Calculated properties

1. CsCl-type LuMg: PBE formation energy per atom 0.0 eV atom⁻¹
2. Al2 N1 P1 [R3m, rhombohedral]: r2SCAN formation energy per atom -0.8 eV atom⁻¹
3. Ga2AlP2As [P3m1]: r2SCAN+rVV10 (remark: doubtful: it includes the strain energy of another functional's geometry) formation energy per atom -0.5 eV atom⁻¹
4. Al1 Ba2 O6 Ta1 [Fm-3m, cubic]: MACE-MPA-0 (machine-learned potential) formation energy per atom -3.1 eV atom⁻¹
5. C1 N2 Ti2 V1 [I4/mmm, tetragonal]: r2SCAN formation energy per atom -1.5 eV atom⁻¹
6. C2 Mo1 Nb1 Ta1 [R3m, rhombohedral]: r2SCAN formation energy per atom -0.5 eV atom⁻¹
7. Ag2 Ir1 Pt1 [P4/mmm, tetragonal]: RPBE formation energy per atom 0.3 eV atom⁻¹
8. TaW2Mo [Pmmm]: PBEsol formation energy per atom -0.1 eV atom⁻¹
9. N1 Sc1 Ti2 [P6<sub>3</sub>/mmc, hexagonal]: r2SCAN formation energy per atom -1.0 eV atom⁻¹
10. Ca2 N1 [R-3m, rhombohedral]: r2SCAN formation energy per atom -0.9 eV atom⁻¹
11. Ge3 Ta1 [I4/mmm, tetragonal]: PBEsol formation energy per atom 0.2 eV atom⁻¹
12. Si4 Ta1 W1 [P4/mmm, tetragonal]: PBE formation energy per atom -0.4 eV atom⁻¹
13. I1 Li1 S3 [P6<sub>3</sub>, hexagonal]: SevenNet-0 (machine-learned potential) formation energy per atom -0.1 eV atom⁻¹
14. TlSe-type TlInS<sub>2</sub> [I4/mcm, tetragonal]: PET-MAD-S 1.6 (machine-learned potential) formation energy per atom -0.7 eV atom⁻¹
15. Al2 Hf1 [P6/mmm, hexagonal]: PW91 formation energy per atom -0.3 eV atom⁻¹
16. Hf1 Mo1 N2 [P-6m2, hexagonal]: PET-OMAD-S (machine-learned potential) formation energy per atom -1.1 eV atom⁻¹
17. Mg6BiAs3 [Cm]: LDA formation energy per atom -0.5 eV atom⁻¹
18. Ge2 Hf1 V1 [P4/mmm, tetragonal]: PBEsol (remark: not the ground state) formation energy per atom -0.2 eV atom⁻¹
19. Ca1 Ge2 Mg1 O6 [R-3, rhombohedral]: PBE formation energy per atom -2.2 eV atom⁻¹
20. Ag1 Mo3 [Pm-3m, cubic]: LDA formation energy per atom 0.4 eV atom⁻¹
21. Li5 Na1 S3 [Imm2, orthorhombic]: WC (remark: doubtful: it includes the strain energy of another functional's geometry) formation energy per atom -1.3 eV atom⁻¹
22. Pt1 Zn1 [Pm-3m, cubic]: revPBE formation energy per atom -0.5 eV atom⁻¹
23. N1 W1 [P6<sub>3</sub>/mmc, hexagonal]: vdW-DF formation energy per atom 0.0 eV atom⁻¹; vs observed: N1 W1 (δ, WC-type, P-6m2): formation enthalpy = -24.5 kJ/mol, or -0.127 eV/atom (298 K)
24. ordered BaTe<sub>0.25</sub>S<sub>0.75</sub> [Pm-3m, cubic]: PBE formation energy per atom -2.0 eV atom⁻¹
25. C1 N2 Nb1 Ti2 [I4mm, tetragonal]: SevenNet-l3i5 (machine-learned potential) formation energy per atom -1.3 eV atom⁻¹
26. Mg8SnGe3 [Pm-3m]: PET-OMAD-S (machine-learned potential) formation energy per atom -0.3 eV atom⁻¹
27. TiWCN [P4/mmm]: r2SCAN formation energy per atom -0.7 eV atom⁻¹
28. Al1 Rh1 Ru1 Ti1 [P4mm, tetragonal]: r2SCAN formation energy per atom -1.0 eV atom⁻¹
29. ordered NbFeSb<sub>0.75</sub>As<sub>0.25</sub> [P-43m, cubic]: revTPSS formation energy per atom -0.4 eV atom⁻¹
30. luzonite AlGa3As4 [P-43m]: PBE formation energy per atom -0.4 eV atom⁻¹
31. Cu1 Ir1 Ti1 W1 [P4mm, tetragonal]: r2SCAN formation energy per atom -0.2 eV atom⁻¹
32. cubic ZnSe: LDA formation energy per atom -0.6 eV atom⁻¹; vs observed: formation enthalpy = -163 kJ/mol (298 K)